r2SCAN ΔSCF on r2SCAN+rVV10 geometries predicts that a C atom (in a molecule with no bond to the surface; bonded to 3 H and C; one of 2 alike) of intact adsorbed iPrOH on amorphous SiO2 with 4.1 OH per nm² (coverage 0.69 per nm²) (remark: not checked against measurements; one small patch, and a learned potential made the glass; the surface is metastable, as it has a lower form) has a core-level C 1s binding-energy shift relative to C bonded to 3 H and C in gaseous iPrOH, a mean over 2 such atoms of -0.52 eV, an initial-state part of the C 1s shift (relative to C bonded to 3 H and C in gaseous iPrOH, a mean over 2 such atoms) of 0.32 eV and a final-state (screening) part of the C 1s shift (relative to C bonded to 3 H and C in gaseous iPrOH, a mean over 2 such atoms) of -0.84 eV.